Computed values

crystal; symmetry; theory; result
monoclinic Y6AsTe3Se2; C2/m; r2SCAN+rVV10; "mean Y Bader volume 16.6 Å³; mean As Bader volume 33.7 Å³; mean Te Bader volume 40.1 Å³; mean Se Bader volume 31.9 Å³"
orthorhombic FePO4; C2221; r2SCAN+U; "electron DOS effective mass 22 m_0; effective density of states for electrons at room temperature 2.6e+21 cm^-3; spacing of the two lowest conduction bands in the spin channel of the CBM 0.01 eV; valence-band hole effective mass 3.1 m_0; valence band DOS mass 4.3 m_0; effective density of states for holes at room temperature 2.2e+20 cm^-3"
C12H16N3O2; C2/c; r2SCAN+rVV10; "electron DOS effective mass 6.5 m_0; effective density of states for electrons at room temperature 4.2e+20 cm^-3; spacing of the two lowest conduction bands in the spin channel of the CBM 0.00 eV; ΔE from CBM to opposite-spin CBM 0.51 eV; valence-band hole effective mass 32 m_0; valence band DOS mass 11 m_0"
monoclinic Tl2PaBr6; P21/c; r2SCAN+rVV10; magnetic moment at the Pa site 0.96 μ_B
monoclinic Zr2PtGa; P21/m; DFT (r2SCAN); "gallium 4p occupation number per atom 2.6; Ga 4p-band center vs. EF (occupied states) -2.47 eV"
hexagonal Mg3RhAg2In3; P-62m; DFT (r2SCAN); "plasma frequency 5.11 eV; rms Fermi velocity ⟨v_F²⟩^(1/2) 8.27 ×10⁵ m/s; interconnect figure of merit ρλ 17.4 ×10⁻¹⁶ Ω m²; lowest Drude plasma frequency 4.28 eV; ωp,max 5.48 eV; ρλ along the most favorable axis 15.7 ×10⁻¹⁶ Ω m²"
tetragonal Zr5Zn2Bi; I4/mcm; DFT (r2SCAN); "mean Zr Bader volume 19.0 Å³; mean Zn Bader volume 22.1 Å³; mean Bi Bader volume 32.8 Å³"
CaCo3Ga2; P6/mmm; DFT (r2SCAN); ρλ along the worst axis 20.9 ×10⁻¹⁶ Ω m²